SnZrTiSiO$_{8}$ in P$\bar{1}$ was studied in rigid-ion Morse (force field) (remark: doubtful: the cell and its end members may not have kept one structure), where its TiSn$_{2}$SiO$_{8}$–TiZr$_{2}$SiO$_{8}$ mixing energy (C2/m endmembers as reference) equals -0.178 meV atom⁻¹.